W4Se5Te3 [P3m1] by MACE-MPA-0+D3(BJ) (machine-learned potential) => C44 13.34 GPa, VRH Poisson's ratio 0.268
Nb5Se2 [I4/mmm] by rVV10 => softest optical mode frequency at q = 0 (negative if unstable) 22.43 cm^-1
In2SnGeTe4 [P2/m] by HSE06 => electronic DOS in a window of about ±0.4 eV centered on the Fermi energy 0.352 states/eV per atom
Hf4ZrS6Se4 [P3m1], neutral Zr on the Hf site (site 2 of 4), 45-atom cell, from the pure elements by optPBE-vdW (remark: doubtful: it includes the strain energy of another functional's geometry) => energy of formation 0.0 eV
Na2LaYTe4 [P2/m] by PET-OMat-S (machine-learned potential) => bulk modulus B 28 GPa
Fe2Al, film, in (0001) orientation,, about 10 Å thick ({111} on the underlying cubic axes), with Mn for the outermost Fe by PBEsol => ⟨d_NN⟩ 2.438 Å, thickness between the outermost atoms 9.289 Å, shortest interatomic distance between a substituted site and the remainder of the film 2.448 Å
wolframite-type gallium orthotantalate, (010) surface, 5.6 Å film by r2SCAN (remark: doubtful: the cells may differ in a second way, such as a distortion that only some of them made, so their differences needn't come from the stated change) => E_vac − E_CBM 3.5 eV
TiTa2Nb3Ru6 [I4mm], neutral vacancy on the Ta sublattice (next to 1 Nb, 8 Ru, 4 Ta and 1 Ti), 24-atom cell, from the pure elements by r2SCAN => energy of formation 2.1 eV